Calculations on MnFe2Ni4Ga [Amm2] with DFT (LDA) (remark: doubtful: it includes the strain energy of another functional's geometry) yield an alloy formation enthalpy from the P-6m2 parent compounds MnFe6Ga and MnNi6Ga of 74.80 meV atom⁻¹.